{"formula": "tetragonal (P42/nmc) HfO2 with Al on 12.5% of the cation sites and W on 6.25% of the cation sites", "case": "stress-free, one quasi-random Hf26Al4W2O64 cell", "xc": "r2SCAN+rVV10", "remark": "the tetragonal cell is distorted, and is tetragonal only on average", "mean Born charge of aluminum [e]": 3.26, "mean Born charge of hafnium [e]": 5.18, "mean Born charge of tungsten [e]": 6.41, "mean Born charge of oxygen [e]": -2.51}